Calculations on [Ni(C3H4N2)2(OH)(H2O)3]+ (solvent: water) (octahedral, triplet, ligand bound by 2 ring N, protonated at ring N ×2; ligand, in any protonation state: pyrazole) with B3LYP-D4/C-PCM with 12 explicit outer waters yield a mean bond length from Ni to the ligand's ring N of 2.079 Å, a mean bond length from Ni to hydroxide of 2.054 Å, a mean bond length from Ni to water of 2.142 Å, a number of hydrogen bonds donated to the outer waters of 7 and a number of hydrogen bonds accepted from the outer waters of 4.